interstitial H near Si₃N₄ on polar GaN faces, depth 2.7 Å in amorphous Si₃N₄ from interface 1 (Ga-polar (0001) GaN/a-Si₃N₄), q = +2: bonded to 1 N, q = -1: bonded to 1 Si / HSE06 (remark: one site in one model; the defect moves or rebonds away from this site; its depth differs with its charge; this method missed its lab check; includes rebonding) / ΔQ (+1/-1) 6.6 amu^½ Å
an O vacancy near the interface of amorphous Y2O3 on amorphous SiO2, 0.2 Å into the amorphous SiO2 from interface 1, at a site bonded to 2 Si + 1 Y / HSE06 (remark: one site in one model; a metastable level; this method missed its lab check) / Fermi level above the amorphous Y₂O₃ VBM at which charge states +1 and 0 have equal formation energy 0.60 eV / depth of the (+1/0) defect level below the conduction band edge of amorphous Y₂O₃ 4.55 eV / Fermi level above the amorphous SiO₂ VBM at which charge states +1 and 0 have equal formation energy 2.01 eV / depth of the (+1/0) defect level below the conduction band edge of amorphous SiO₂ 5.46 eV
Se-substituted In₂O₃ (Ia-3, 6.25% of the In sublattice, dopant concentration 1.9×10²¹ cm⁻³), neutral impurity under periodic boundary conditions, site surrounded by 6 O, site-symmetry group 1, cell held at the undoped r2SCAN lattice, without spin-orbit coupling / LAK on r²SCAN geometries (remark: not checked against measurements; another form is close in energy, and other methods may prefer it; one dopant per cell can't show mixed charge states) / number of free electrons per dopant atom 1
tetragonal SrTiO₃(001) with SrO termination, initially bare, after exchange of 0.8 O/nm², each for 2 Br, 1.21 nm² slab cell / r²SCAN+rVV10 / HOMO level of the slab's upper half relative to vacuum -5.74 eV / lowest empty level of the top half of the slab, measured from vacuum -3.40 eV
amorphous phase of In-Ga-Zn-O with 3:1:2 cation stoichiometry, O atom (bonded to 3 In; to 4 In without the defect; 3.61 Å from the defect) at an O vacancy with one H 2.0 Å away (charge -1; as H on metal; the missing O was bonded to 3 In; the metals nearest to the vacant site are In at 1.7 Å, In at 1.7 Å, In at 2.2 Å, Ga at 3.6 Å and Ga at 3.6 Å) / HSE06 on r²SCAN geometries (remark: such values missed their lab check; a learned potential made the glass; metals trap two of the electrons, and in HSE06 such forms are almost never as stable as charge +1) / electric quadrupole coupling constant C_Q of the O-17 nucleus 3.38 MHz
InGaZnO₄ in the amorphous state, Ga atom (neighbours O at 1.81, 1.81, 1.84 and 1.87 Å; nearest metal Zn at 2.98 Å; 5.05 Å from the defect) at an O vacancy holding one H (charge 0; as H on metal; the missing O was bonded to 1 In, 1 Ga and 2 Zn; nearest metals Ga at 2.0 Å, Zn at 2.2 Å, In at 2.3 Å, Zn at 2.4 Å and In at 3.5 Å) / HSE06 on r²SCAN geometries (remark: not checked against measurements; a learned potential made the glass; it may ionize in a larger cell; this method's Ga and In couplings were 30 to 70% too small in two measured radicals; the isotropic part lacks core polarization; this form is never the stable one in HSE06) / isotropic component of the ⁶⁹Ga hyperfine coupling tensor 94.0 MHz / principal value of A(⁶⁹Ga) with the smallest magnitude 92.0 MHz / ⁶⁹Ga HFC tensor principal value of intermediate magnitude 92.0 MHz / largest-magnitude ⁶⁹Ga A-tensor principal component 99.0 MHz
amorphous phase of In-Ga-Zn-O with 5:1:6 cation stoichiometry, In atom (bonded to 6 O at 2.09 to 2.40 Å), quenched sample no. 7, free of defects / HSE06 on r²SCAN geometries (remark: such values missed their lab check, which had only other elements; a learned potential made the glass) / C_Q(¹¹⁵In) -120 MHz
SiH₃N(C(CH₃)(NCH(CH₃)₂))(CH(CH₃)₂)* → iPr-amd* + SiH₃* on Cu(111), iPr-amd: N,N'-diisopropylacetamidinate / harmonic transition-state theory on r²SCAN+rVV10//rev-vdW-DF2 (remark: the same calculation in rev-vdW-DF2 missed its lab check on barriers) / log10 of the reverse rate constant in s⁻¹ at 300 °C, per site at unit coverages 5.9 / log10 of the reactive sticking probability at 300 °C 0.0
amorphous In-Zn oxide (In:Zn = 2:1), In atom (neighbours O at 2.05, 2.09, 2.10, 2.14 and 2.40 Å; nearest metal Zn at 2.95 Å; 3.5 Å from the defect) at interstitial H (charge +1; as a hydroxyl; nearest metals Zn at 2.4 Å, In at 2.6 Å, In at 2.8 Å, In at 2.8 Å and In at 3.4 Å) / r²SCAN (remark: such values missed their lab check, which had only other elements; a learned potential made the glass; includes a lasting rearrangement of the glass) / C_Q(¹¹⁵In) -250 MHz / asymmetry parameter η of the electric field gradient tensor 0.62
β-Si₃N₄(0001) covered with NH₂ (6.0 nm⁻²) and NH (6.0 nm⁻²), band of the antisymmetric C-H stretch of CH3 bonded to N (the lower in wavenumber of 2 such; 4 modes per cell) at the reacting site before the step N-Hf(NH2)(NMe2)2* + NH3 → N-Hf(NH2)2(NMe2)* + HNMe2 (earlier: Hf(NMe2)4 binds at N-H and loses NMe2 as HNMe2, then NH3 replaces the grafted group's NMe2 with NH2, releasing HNMe2), 1.5 nm² per periodic cell / r²SCAN+rVV10 (remark: such values missed their lab check in r2SCAN+rVV10) / harmonic freq. (intensity-weighted avg.) 2933 cm⁻¹ / Morse-corrected vibrational frequency 2801 cm⁻¹ / vibrational wavenumber in the harmonic approximation with hydrogen exchanged for deuterium 2170 cm⁻¹
HfO₂ with the monoclinic P21/c structure and dual cation substitution by Al (3.12%) and P (3.12%), fully relaxed, single Hf₃₀AlPO₆₄ SQS / PBEsol / ε_r^S (static, mean) 18.5 / smallest principal component of the clamped static dielectric tensor 15.7 / intermediate principal value of the clamped static dielectric tensor 19.1 / largest principal static relative permittivity ε^S 20.5
elemental silicon (Si), interstitial Ni adjacent to a substitutional Zn atom, lowest-energy structure taken separately for each charge / HSE06 / lowest principal elastic dipole moment at charge -1 and E_F = E_v (positive sign: defect expands the lattice) 1.5 eV / intermediate principal value of the elastic dipole tensor (positive = expansive) for charge state -1, Fermi level at the VBM 6.3 eV / largest elastic dipole eigenvalue at charge -1, Fermi energy at the valence-band maximum (positive if the lattice expands) 8.0 eV
gallium mononitride (GaN), Si on the Ga site adjacent to Fe on the Ga site, charge +1, spin 5/2, about C1 symmetry, nucleus: Si with 4 N at 1.77 to 1.79 Å, part of the defect, 3.18 Å from the atom with the most spin / HSE06 / atomic spin population (Voronoi partitioning) 0.010 electrons / N_s↑ − N_s↓ in the atom's PAW sphere 0.001 electrons / l = 1 component of the spin population in the atom's PAW sphere 0.003 electrons / d-orbital spin population in the atom's PAW sphere 0.003 electrons
rhombohedral barium titanium oxide (R3m), vanadium on the Ti site, μ_i = μ_i(pure element) for every species / HSE06 (remark: a hybrid suits this metal reservoir poorly; not checked against measurements) / defect formation energy E^f for a mid-gap Fermi level 1.83 eV / most stable charge state with the Fermi level at midgap 1 e / formation energy at the VBM for charge state +1 -0.25 eV / formation energy at the VBM for charge state 0 2.02 eV / formation energy at the VBM for charge state -1 4.70 eV / formation energy at the VBM for charge state -2 8.00 eV
Ru(0001), with a quarter layer of O in hcp hollows (2×2), F atom (in F5W; bonded to W; F-W 1.87 Å) of the adsorbed product of the step WF6 → WF5* + F*, coverage 0.99 per nm² / PBEsol ΔSCF on r²SCAN+rVV10 geometries (remark: its lab check passed, but had no case like this; the product may have lower forms) / E_B(F 1s) (E_F = 0, calibrated to one experimental line) 684.15 eV
α-cristobalite SiO2(101) with 4.9 single silanols per nm², reaction O-Ni(iPr-amd)* + N2H4 → O-Ni(NHNH2)* + HiPr-amd (co-reactant's ligand exchange; following O-H* + Ni(iPr-amd)2 → O-Ni(iPr-amd)* + HiPr-amd; the grafted Ni is bonded to one O and one OH of the surface; iPr-amd = N,N'-diisopropylacetamidinato), 1.63 nm² cell / RPBE//r²SCAN+rVV10 (remark: not checked against measurements; the reference surface isn't in its lowest form; the reference surface relaxed to a lower form; the surface rearranged as it relaxed) / adsorption energy before reaction, E(adsorbed) − E(separated) -0.79 eV / reaction energy after desorption of the gaseous product, relative to the separated reactants 0.03 eV / energy change from the separated reactants to the separated products, at the energetically preferred site found -0.43 eV / product-complex energy relative to the separated reactants (products adsorbed, not yet desorbed) -0.46 eV / desorption energy E_des (gaseous product) 0.49 eV
gallium monophosphide (GaP), As on the Ga site, charge -1, spin 1/2, about C3v symmetry, nucleus: P with 4 Ga at 2.36 Å, 5.91 Å from the atom with the most spin, mean of 6 alike / PBEsol on HSE06 geometries (remark: a mean over unlike nuclei or directions) / atomic spin population (Voronoi partitioning) 0.006 electrons
[Hf(C₆H₄O₂)₂(OH)(H₂O)₂]⁻(aq), pentagonal bipyramidal, singlet, ligand bound by 4 phenolic O; ligand, in any protonation state: catecholate / B3LYP-D4/C-PCM with no outer waters / shortest bond length from Hf to the ligand's phenolic O 2.138 Å / longest bond length from Hf to the ligand's phenolic O 2.164 Å / Hf–O distance to the hydroxido ligand 2.027 Å / shortest bond distance between hafnium and an aqua ligand 2.330 Å / longest Hf–O(aqua) distance 2.335 Å
O adatom on Ni/Si-terminated NiSi(111) with 8.6 CO per nm² preadsorbed, slab cell with a surface area of 1.16 nm² / rev-vdW-DF2 (remark: this method missed its lab check on clean surfaces; the surface itself rearranges; the layer rearranges into a higher form than its reference, and a lower one may exist) / ΔE_form (ref. H₂O(g) and H₂(g)) -1.05 eV / shift in adsorption energy vs. the clean surface (positive if weaker) 0.24 eV
monoclinic hafnium dioxide (P2₁/c), Y on the Hf site adjacent to Lu on the Hf site, charge 0, atom: O with 1 O at 1.50 Å, 1 Hf at 2.20 Å, 1 Lu at 2.20 Å and 1 Y at 3.02 Å, 2.2 Å from the defect / HSE06 ΔSCF on r²SCAN geometries (remark: such values missed their lab check) / O 1s XPS chemical shift vs. the equivalent site in the defect-free crystal 2.65 eV / O 1s core-level shift with respect to the site-averaged pristine bulk value 2.39 eV
rutile tin(IV) oxide (P4₂/mnm), Co on the Sn site, charge 0, spin 1/2, about D2h symmetry, nucleus: Sn with 6 O at 2.06 to 2.07 Å, 5.74 Å from the atom with the most spin, mean of 8 alike / DD-PBE0 on HSE06 geometries / atomic spin population (Voronoi partitioning) 0.000 electrons
monoclinic arsenic(III) telluride, Ca on the As site, Wyckoff position 4i, 3-fold coordinated by Te, average bond length 2.67 Å / HSE06 (remark: spin-orbit coupling matters here, and is left out; a charge may not be stable; this method missed its lab check) / (+/-) charge transition level above the VBM 0.03 eV / (+/-) charge transition level below the CBM 0.70 eV
Rh(111) surface carrying 16.1 adsorbed sulfur atoms per nm², with no termination before adsorption, reaction S(g) → S(surface), 0.75 nm² slab cell / rev-vdW-DF2//r²SCAN+rVV10 (remark: r2SCAN+rVV10 missed its lab check; a rebuilt layer, which a real surface needn't reach; r2SCAN+rVV10's magnetism here may be an artefact) / cumulative average reaction energy up to this coverage, starting from zero -4.43 eV
SiH₃Br dissociation into SiH₃ and Br on HfSi(210) / non-spin-polarized r²SCAN+rVV10//rev-vdW-DF2 (remark: the same calculation in rev-vdW-DF2 missed its lab check; these minima needn't be the lowest) / forward activation energy from the local minimum immediately preceding the transition state 0.233 eV / reverse barrier from the local minimum just after the transition state 0.101 eV
bare w-ZnO(101̄0), ordered monolayer of C6H6O (R-OH → RO* + H*, R = phenyl, H* on a surface anion), Γ = 2.39 molecules nm⁻², 2/cell / rev-vdW-DF2 / mean number of surface anchoring bonds 2 per molecule / mean O_ads–Zn_surf bond length 2.00 Å / mean C_ads–Zn_surf bond length 2.23 Å
one Ca atom on free-standing monolayer 1T-PtSe2 with two Se vacancies, one in each face and as close as they can be, where it lands / r²SCAN+rVV10 (remark: this method missed its lab check) / atom-to-midplane distance of the sheet 1.82 Å
adsorbate-free Pd(111), surface Pd atom (bonded to 9 Pd, and to O of the adsorbate; 0.1 Å above the adsorbate-free surface's top heavy atom) beside intact adsorbed acetic acid, coverage = 0.95/nm2 / PBEsol ΔSCF on r²SCAN+rVV10 geometries / E_B(Pd 3d5/2) (E_F = 0, calibrated to one experimental line) 335.07 eV / Pd 3d5/2 binding energy shift relative to the substrate peak -0.02 eV
4H-carborundum, Si antisite on the C site adjacent to Sc on the Si site, lowest-energy structure taken separately for each charge / r²SCAN (remark: not checked against measurements) / Ω_rel at q = 0 23.2 Å3 / slope of the defect formation energy versus biaxial strain in the (001) plane (tensile positive) for charge state 0 -833 meV/% / formation energy change per unit tensile strain under [100] uniaxial stress, defect charge 0 -333 meV/%
interstitial oxygen just below the platinum (111) surface, 7 O adatoms per cell (14.8 nm⁻²), the most weakly bound one moved to its preferred site between 2.15 and 4.3 Å deep while the rest remain adsorbed / rev-vdW-DF2 (remark: this method missed its lab check on pure metals; metastable, as a structure with a displaced host atom lies lower; reference state: metastable, as a structure with a displaced host atom lies over 1 eV lower) / energy relative to the O adatom 0.27 eV
amorphous In-Ga-Zn oxide (In:Ga:Zn = 2:2:1), O atom (neighbours Zn at 1.96 Å (which has 4 O), Zn at 1.97 Å (4 O), In at 2.18 Å (6 O), In at 2.23 Å (5 O)), defect-free, quenched sample 5, 1 eV broadening, energy scale calibrated to ZnO's measured peak / r²SCAN with half a core hole (remark: not checked against measurements; a learned potential made the glass) / absolute height of the 1st of 2 peaks in the oxygen K-edge absorption spectrum 0.98 Mb / O K-edge XAS peak cross-section (peak 2 of 2) 1.10 Mb
surface reaction cyclo[CH(SiCl)CHCHCHCH]* → (C5H5)* + SiCl* over the Si/Ti-terminated (0001) plane of Ti₅Si₃ / harmonic transition-state theory on RPBE//rev-vdW-DF2 (remark: the program warned about an electronic state; only an estimate, as no saddle converged) / decadic logarithm of the forward rate coefficient in s⁻¹ at 200 °C 13.0 / decadic logarithm of the forward rate coefficient in s⁻¹ at 300 °C 13.1 / decadic logarithm of the forward rate coefficient in s⁻¹ at 400 °C 13.1 / log10 of the reverse rate constant in s⁻¹ at 300 °C, per site at unit coverages 3.8
rutile GeO₂ (P42/mnm) doped with Ta on 6.25% of the Ge sites (2.2×10²¹ cm⁻³), periodic dopants in charge state q = 0, undoped lattice parameters from r2SCAN, w/o SOC / r²SCAN (remark: the same calculation in HSE06 missed its lab check; dopant states pin the Fermi level, so the carrier count is an estimate) / c-axis optical effective mass of the undoped host at the same electron density in the rigid-band approximation 0.277 m_0 / optical effective mass for E ⊥ c (pure host, rigid bands, equal electron count) 0.351 m_0